Simulation summary

When SrPdSb2 (Cmcm) is calculated with r²SCAN+rVV10, the absorptive part of the interband relative permittivity at 3 eV is 8.5 and the absorptive part of the interband relative permittivity at 5 eV is 7.9.
We ran DFT-r2SCAN on KMg(SO4)2 (P-1) and found that its m_e* is 2.10 m_0.
When Y₄Co₇Sn₆ (Im-3m, No. 229) is calculated with DFT-r2SCAN, the density of states at the Fermi energy is 0.40 per eV per atom.
When BiTiS₂ (R-3m, No. 166) is calculated with DFT-r2SCAN, the λ at the reflectance dip is 560 nm and the reflectivity at the dip wavelength is 42 %.